Computed values

| Formula | Symmetry | Case | Theory | Remark | Result |
|---|---|---|---|---|---|
| Sn5Te6 | C2/m | Se_Te defect (site 1 of 2), substitution level 1/18 | HSE06 | - | density of states within about 0.4 eV of the Fermi energy 0.427 states/eV per atom |
| Al6Cu3Ag | P3m1 | Pb_Al defect (site 2 of 6), substitution level 1/18 | r²SCAN | - | density of states within about 0.4 eV of the Fermi energy 0.276 states/eV per atom |
| GaRhLa(11-20) surface | P63/mmc | slab thickness = 6.5 Å | PBEsol | doubtful: the cell's symmetry or starting geometry may have kept it from a lower structure | density of states within about 0.2 eV of the Fermi energy 0.947 states/eV per atom |
| Sc3O | R-3c | La substituting for Sc, 1 in 24 | HSE06 | - | energy of substitution 0.80 eV |